Simulation summary

| Formula | Space group | Method | Average distance from Mg to its 6 nearest neighbors [Å] |
|---|---|---|---|
| Mg2Sb2O7 | C2/m | r2SCAN meta-GGA | 2.150 |